DFT results

monoclinic Cu1 In1 O1 (P2/c), [100] axis strained by +4.5%, remaining dimensions unchanged by vdW-DF-cx → density of states within about 0.4 eV of the Fermi level 0.248 states/eV per atom
monoclinic C8 Hf2 Ta3 V3 (Pm), ε_biax = +3% in the (100) plane, all other strains zero by DFT (PBEsol) → density of states within about 0.4 eV of the Fermi level 0.492 states/eV per atom, energy relative to the unstrained cell 41.37 meV/atom, mean in-plane stress, positive in tension 19.09 GPa
YBa2Cu3O7 (Pmmm), -4.5% biaxial strain in the (010) plane, other dimensions held by DFT (LDA) → density of states within about 0.4 eV of the Fermi level 0.315 states/eV per atom
orthorhombic As1 Mg2 O5 (Pnnm), [010] axis strained by -3%, remaining dimensions unchanged by DFT (PBEsol) (remark: doubtful) → density of states within about 0.4 eV of the Fermi level 0.474 states/eV per atom
monoclinic Fe3 Ni3 Se8 (C2/m), -3% (001) biaxial strain by DFT (LDA) → density of states within about 0.4 eV of the Fermi level 0.797 states/eV per atom, spin polarisation near the Fermi level -7.50 %, largest spin moment on one atom 0.542 μB, mean in-plane stress, positive in tension -7.222 GPa
trigonal S1 Sn6 (P-31c), ε_biax = +1% in the (0001) plane, all other strains zero by vdW-DF → density of states within about 0.4 eV of the Fermi level 0.513 states/eV per atom
orthorhombic Hf3 Pb1 Se8 (Cmmm) by DFT (r2SCAN) → density of states within about 0.4 eV of the Fermi level 0.392 states/eV per atom
orthorhombic Fe1 Mn1 Pt2 (Pmmm) by DFT (PBEsol) → density of states within about 0.4 eV of the Fermi level 0.670 states/eV per atom, largest spin moment on one atom 3.560 μB